Cu4Zn2ZrGeS8 in Amm2, #38 / PET-MAD-S 1.6 (machine-learned potential) / cell volume per atom: 19.2 Å3/atom